Computed values

RPBE-D3//r2SCAN+rVV10 predicts that the β-Si₃N₄(0001) surface bearing 6.0 OH and 6.0 NH per nm², with adsorbed N₂H₄ (0.67 intact molecules per nm²) (remark: not checked against measurements; the surface is metastable, as it has a lower form) has an E_slab+ads − E_slab − E_ads,free of -0.77 eV.
r2SCAN+rVV10//rev-vdW-DF2 gives B2 rhodium aluminide [Pm-3m, #221] a ΔH_f(298 K), harmonic approximation of -1.152 eV/atom.
r2SCAN+rVV10 predicts that Si(OEt)4 adsorbed on amorphous InGaZnO4 with 6.9 OH per nm² (0.86 intact molecules per nm²) (remark: not checked against measurements; partly dissociated, with a bond stretched by over 18%; one small patch, and a learned potential made the glass; the surface is metastable, as it has a lower form; a bond of the surface opens) has an E_slab+ads − E_slab − E_ads,free of -1.76 eV.
one-shot HSE06 on r2SCAN+rVV10 orbitals and geometries gives a freestanding ZrO₂ membrane with (210) faces and 5 cation layers, derived from the antipolar orthorhombic Pbca polymorph (indices defined for lattice constants 10.1, 5.3, 5.1 Å, nothing adsorbed) (remark: not checked against measurements) a specific surface energy (mean of both faces) of 1.61 J/m^2, an E − E(bulk monoclinic P21/c) of 801.3 meV per cation and an energy of the uncleaved crystal above the bulk monoclinic phase (space group P21/c) of 54.5 meV per cation.
PBE0-D3(BJ) on r2SCAN+rVV10 geometries gives the reaction Si-N + H2O → Si-OH + H-N of one molecule with one Si-N bond in amorphous silicon nitride with 20 at.% incorporated H (SiN:H, simulated as Si₄₄N₆₂H₂₆) (single typical site: bond length 1.8 Å, Si under attack with 4 N neighbors, departing N with 3 Si neighbors and angles to the bond of 113° and 140°) (remark: not checked against measurements; the glass is a bond-switching model; includes a lasting rearrangement of the glass) an E(pre-reaction complex) − E(empty glass) − E(free molecule) of -0.32 eV.
PBEsol on rescaled r2SCAN geometries gives a freestanding [001]-oriented nanowire, 0.45 nm in diameter, of ruthenium silicide (Ru₂Si) [Pnma, #62] (9-atom Ru₆Si₃ repeat unit) (remark: partly reconstructed from the ideal cut) a max. site magnetic moment of 0.70 μB, a lowest site magnetic moment (largest moment taken as positive) of -0.26 μB and a Σμ_i over all atoms in the 9-atom cell of 0.75 μB.
PBEsol on HSE06 geometries predicts that Fe on Hf's site in monoclinic HfO2 [P21/c] (charge -2, spin 2, about C1 symmetry, nucleus: O with 3 Hf at 2.08 to 2.19 Å and 1 Fe at 2.31 Å, 2.31 Å from the atom with the most spin) has an isotropic ¹⁷O HFCC of -7.32 MHz, an anisotropic ¹⁷O hyperfine coupling constant b (A∥ = a + 2b) of -2.05 MHz, a ¹⁷O quadrupole coupling constant of 0.50 MHz and a spin-up minus spin-down electron count in the atom's Voronoi cell of 0.040 electrons.
ωB97M(2)//PBE0-D3(BJ) gives the gas-phase reaction SiI3OCH(CH2N(CH3)2)(CH3) → SiI2OCH(CH2N(CH3)2)(CH3) + I a heat of reaction, ΔH, at 298 K of 256.3 kJ mol⁻¹.